{"compound": "Ca2HgSi", "space_group": "Fm-3m", "method": "DFT (r2SCAN)", "crystallographic density Dx [g/cm³]": 5.15, "signed distance to the hull of all other phases (positive above) [meV/atom]": 72, "cohesive energy Ec [eV/atom]": 2.86, "total density of states (TDOS) at EF [per eV per atom]": 0.062}
{"compound": "CNTi₂", "space_group": "No. 141", "method": "DFT (r2SCAN)", "crystallographic density Dx [g/cm³]": 5.16, "signed distance to the hull of all other phases (positive above) [meV/atom]": -7, "cohesive energy Ec [eV/atom]": 6.95, "total density of states (TDOS) at EF [per eV per atom]": 0.31}
{"compound": "CuLa₂Zn₄", "space_group": "No. 129", "method": "DFT (r2SCAN)", "crystallographic density Dx [g/cm³]": 7.00, "signed distance to the hull of all other phases (positive above) [meV/atom]": 129, "cohesive energy Ec [eV/atom]": 2.75, "total density of states (TDOS) at EF [per eV per atom]": 0.69}
{"compound": "LiNbTa", "space_group": "No. 67", "method": "DFT (r2SCAN)", "crystallographic density Dx [g/cm³]": 8.39, "signed distance to the hull of all other phases (positive above) [meV/atom]": 45, "cohesive energy Ec [eV/atom]": 5.28, "total density of states (TDOS) at EF [per eV per atom]": 0.99}
{"compound": "Cu₂LiSi", "space_group": "No. 225", "method": "DFT (r2SCAN)", "crystallographic density Dx [g/cm³]": 5.81, "cohesive energy Ec [eV/atom]": 3.72, "total density of states (TDOS) at EF [per eV per atom]": 0.22}
{"compound": "Na₂O₈PdSe₂", "space_group": "No. 2", "method": "DFT (r2SCAN)", "crystallographic density Dx [g/cm³]": 3.76, "signed distance to the hull of all other phases (positive above) [meV/atom]": 11, "cohesive energy Ec [eV/atom]": 3.70}
{"compound": "Sc₂Te₃", "space_group": "No. 70", "method": "r²SCAN+rVV10", "crystallographic density Dx [g/cm³]": 5.28, "signed distance to the hull of all other phases (positive above) [meV/atom]": -50, "cohesive energy Ec [eV/atom]": 4.63, "lab value": "Sc2Te3 (hexagonal): density 5.29 g/cm³ (298 K); Sc2Te3 (phase not stated): cohesive energy 4.38 eV per atom (heats of formation)"}
{"compound": "CrSi2", "space_group": "C2/c", "method": "DFT (PBE)", "crystallographic density Dx [g/cm³]": 5.03, "signed distance to the hull of all other phases (positive above) [meV/atom]": 11, "cohesive energy Ec [eV/atom]": 4.77, "total density of states (TDOS) at EF [per eV per atom]": 0.04, "lab value": "CrSi2 (C40, P6222): density 4910 kg/m³"}
{"compound": "F₄LuNa", "space_group": "No. 123", "method": "DFT (r2SCAN)", "crystallographic density Dx [g/cm³]": 6.03, "signed distance to the hull of all other phases (positive above) [meV/atom]": 19, "cohesive energy Ec [eV/atom]": 5.42}
{"compound": "Br₅MnRb₂", "space_group": "No. 123", "method": "DFT (r2SCAN)", "crystallographic density Dx [g/cm³]": 3.61, "signed distance to the hull of all other phases (positive above) [meV/atom]": 11, "cohesive energy Ec [eV/atom]": 2.93}
{"compound": "CsLi₃Te₂", "space_group": "No. 164", "method": "DFT (r2SCAN)", "crystallographic density Dx [g/cm³]": 3.91, "signed distance to the hull of all other phases (positive above) [meV/atom]": 25, "cohesive energy Ec [eV/atom]": 2.86}
{"compound": "Br₅Mn₄N", "space_group": "No. 82", "method": "r²SCAN+U+rVV10", "crystallographic density Dx [g/cm³]": 3.92, "signed distance to the hull of all other phases (positive above) [meV/atom]": 144}
{"compound": "O₈Rb₃ScV₂", "space_group": "No. 164", "method": "r²SCAN+rVV10", "crystallographic density Dx [g/cm³]": 3.91, "signed distance to the hull of all other phases (positive above) [meV/atom]": -32, "cohesive energy Ec [eV/atom]": 5.62}
{"compound": "CsRbNa2O2", "space_group": "P4mm", "method": "DFT (r2SCAN)", "crystallographic density Dx [g/cm³]": 4.26, "signed distance to the hull of all other phases (positive above) [meV/atom]": 18, "cohesive energy Ec [eV/atom]": 2.75}
{"compound": "double perovskite Ca₂CrO₆Os", "method": "r²SCAN+U", "crystallographic density Dx [g/cm³]": 6.23, "signed distance to the hull of all other phases (positive above) [meV/atom]": -39}
{"compound": "Au₂BiK", "space_group": "No. 59", "method": "DFT (r2SCAN)", "crystallographic density Dx [g/cm³]": 8.56, "cohesive energy Ec [eV/atom]": 2.75}
{"compound": "AlOBr", "space_group": "Pmmn", "method": "DFT (PBE)", "crystallographic density Dx [g/cm³]": 3.57, "signed distance to the hull of all other phases (positive above) [meV/atom]": 52, "cohesive energy Ec [eV/atom]": 4.75}
{"compound": "CaO₄SiSr", "space_group": "No. 62", "method": "DFT (r2SCAN)", "crystallographic density Dx [g/cm³]": 4.01, "signed distance to the hull of all other phases (positive above) [meV/atom]": 10, "cohesive energy Ec [eV/atom]": 6.15, "lab value": "CaO4SiSr (α'L, Pna21): density 3.946 g/cm³ (X-ray density)"}
{"compound": "AlNaSi", "space_group": "No. 216", "method": "DFT (r2SCAN)", "crystallographic density Dx [g/cm³]": 2.12, "signed distance to the hull of all other phases (positive above) [meV/atom]": 175, "cohesive energy Ec [eV/atom]": 3.08}
{"compound": "arsenopyrite-type FeSSb", "method": "DFT (PBE)", "crystallographic density Dx [g/cm³]": 6.80, "signed distance to the hull of all other phases (positive above) [meV/atom]": 67, "cohesive energy Ec [eV/atom]": 3.85, "total density of states (TDOS) at EF [per eV per atom]": 0.02, "lab value": "density 6.95 g/cm³ (gudmundite, calculated from X-ray cell)"}
{"compound": "Cu₂P₅Y₃Zn₂", "space_group": "No. 166", "method": "DFT (r2SCAN)", "crystallographic density Dx [g/cm³]": 5.06, "signed distance to the hull of all other phases (positive above) [meV/atom]": 11, "cohesive energy Ec [eV/atom]": 4.40, "total density of states (TDOS) at EF [per eV per atom]": 0.09}
{"compound": "Ag₃Cl₆Fe", "space_group": "No. 148", "method": "r²SCAN+rVV10", "crystallographic density Dx [g/cm³]": 4.49, "signed distance to the hull of all other phases (positive above) [meV/atom]": 10, "cohesive energy Ec [eV/atom]": 3.09}
{"compound": "ErNaO₈S₂", "space_group": "No. 11", "method": "r²SCAN0", "crystallographic density Dx [g/cm³]": 4.29, "signed distance to the hull of all other phases (positive above) [meV/atom]": -18, "lab value": "ErNaO8S2 (phase not stated): density 4.1 g/cm³ (pycnometry)"}
{"compound": "SnBrF", "space_group": "Pnma", "method": "vdW-DF-cx", "crystallographic density Dx [g/cm³]": 5.07}